| compound | system | method | remark | result |
|---|---|---|---|---|
| V_O–Cl complex near the a-HfO₂/a-SiO₂ interface | 0.3 Å deep in a-HfO₂, measured from interface 1 | HISS | one site in one model; a metastable level in HSE06; the same calculation in HSE06 missed its lab check | (+1/0) charge transition level above the VBM of amorphous HfO₂ 5.54 eV; (0/-1) charge transition level above the VBM of amorphous HfO₂ 3.44 eV |
| V_O–F complex near the a-HfO₂/a-Al₂O₃ interface | 1.9 Å deep in a-HfO₂, measured from interface 1 | r2SCAN meta-GGA | one site in one model; a metastable level in HSE06; the glass itself may hold the carrier; the same calculation in HSE06 missed its lab check | (0/-1) charge transition level above the VBM of amorphous HfO₂ 3.64 eV |